formula, space group, functional, average distance from Pd to its 9 nearest neighbors [Å]
La9Pd5Pt, P1, r²SCAN, 3.154